DFT results

DFT (r2SCAN) gives CuPd in Pm3̄m, no. 221 (fully relaxed (110)[11̄1] shear deformation) (remark: past the first instability in r2SCAN) a strain energy (at 12.2% shear strain) of 10.4 meV/atom and a strain energy (at 14% shear strain) of 11.9 meV/atom.
DFT (r2SCAN) predicts that SiO₂ in P4₁2₁2, no. 92 (α-cristobalite, shear on (010) along [100], other stresses relaxed) (remark: past the peak, where the crystal may have given way; past the first instability in r2SCAN) has a strain energy (at 56.9% shear strain) of 420.3 meV/atom.
DFT (r2SCAN) gives InSb in F4̄3m, no. 216 (fully relaxed (111)[112̄] shear deformation) a strain energy (at 1.4% shear strain) of 0.4 meV/atom, a strain energy (at 3.5% shear strain) of 2.3 meV/atom, a strain energy (at 7% shear strain) of 9.1 meV/atom, a strain energy (at 10.5% shear strain) of 19.7 meV/atom, a strain energy (at 14% shear strain) of 33.5 meV/atom and a strain energy (at 17.5% shear strain) of 50.2 meV/atom.
DFT (r2SCAN) predicts that LiF in Fm-3m (in shear on (001) along [110], other stresses relaxed) has a strain energy (at 21% shear strain) of 65.4 meV/atom, a strain energy (at 23.3% shear strain) of 77.7 meV/atom, a strain energy (at 24.5% shear strain) of 84.1 meV/atom, a strain energy (at 26.2% shear strain) of 93.3 meV/atom and a strain energy (at 28% shear strain) of 102.1 meV/atom.
DFT (r2SCAN) gives Rh in Fm3̄m, no. 225 (under [221] uniaxial tensile stress) a strain energy (at 1% tensile strain) of 1.9 meV/atom, a strain energy (at 2.5% tensile strain) of 11.3 meV/atom, a strain energy (at 5% tensile strain) of 41.3 meV/atom and a strain energy (at 7.5% tensile strain) of 83.6 meV/atom.
r2SCAN+rVV10 gives Sb₂Te₃ in R3̄m, no. 166 (tetradymite structure, shear on the (0001) plane in the [11̄00] direction, all other stress components relaxed) a strain energy (at 1.4% shear strain) of 0.3 meV/atom, a strain energy (at 3.5% shear strain) of 1.8 meV/atom, a strain energy (at 4.4% shear strain) of 2.6 meV/atom, a strain energy (at 5.2% shear strain) of 3.5 meV/atom, a strain energy (at 6.1% shear strain) of 4.3 meV/atom and a strain energy (at 7% shear strain) of 5.2 meV/atom.
DFT (r2SCAN) gives an ordered alloy with B on 1 of 2 Al sites in AlN in P63mc (wurtzite structure, neutral AlBN2 cell of symmetry Cm, B fills whole (0001) planes, in shear on (10-10) along [-12-10], other stresses relaxed) (remark: the cell distorts with no load, and only one orientation of that was followed; B has broken a bond, so the cell is no longer wurtzite) a strain energy (at 1.4% shear strain) of 0.6 meV/atom, a strain energy (at 3.5% shear strain) of 3.3 meV/atom, a strain energy (at 7% shear strain) of 12.2 meV/atom, a strain energy (at 10.5% shear strain) of 24.8 meV/atom, a strain energy (at 12.2% shear strain) of 32.1 meV/atom and a strain energy (at 14% shear strain) of 39.6 meV/atom.
DFT (r2SCAN) gives W5Si3 in I4/mcm (W5Si3-type structure, in tension along [001], other stresses relaxed) (remark: past the first instability in r2SCAN) a strain energy (at 22.5% tensile strain) of 390.3 meV/atom, a strain energy (at 25% tensile strain) of 450.2 meV/atom, a strain energy (at 27.5% tensile strain) of 510.8 meV/atom, a strain energy (at 30% tensile strain) of 572.2 meV/atom, a strain energy (at 32.5% tensile strain) of 634.4 meV/atom and a strain energy (at 35% tensile strain) of 697.3 meV/atom.
DFT (r2SCAN) gives an ordered alloy formed by replacing 1 out of every 8 P atoms with S in InP in F4̄3m, no. 216 (In₈P₇S (F4̄3m), uncharged cell, stretched in the [111] direction with all other strains free to relax) a strain energy (at 13.8% tensile strain) of 114.8 meV/atom, a strain energy (at 14.4% tensile strain) of 124.0 meV/atom, a strain energy (at 14.7% tensile strain) of 128.6 meV/atom and a strain energy (at 15% tensile strain) of 133.0 meV/atom.
DFT (r2SCAN) gives GaSb in F4̄3m, no. 216 (fully relaxed (001)[100] shear deformation) a strain energy (at 1.4% shear strain) of 0.8 meV/atom, a strain energy (at 3.5% shear strain) of 4.8 meV/atom, a strain energy (at 7% shear strain) of 19.1 meV/atom, a strain energy (at 10.5% shear strain) of 42.5 meV/atom, a strain energy (at 14% shear strain) of 74.2 meV/atom and a strain energy (at 17.5% shear strain) of 113.0 meV/atom.